PBEsol run on Ag4CuIn3 [P3m1] finished: B0 = 88 GPa
MACE-MPA-0+D3(BJ) (machine-learned potential) run on Ga2SSeTe [Cc] finished: B0 = 36 GPa
PET-OMat-S (machine-learned potential) run on Ga2Te5 [I4/m] finished: B0 = 15 GPa
PBEsol run on NaZnAsO4 [I-4] finished: B0 = 32 GPa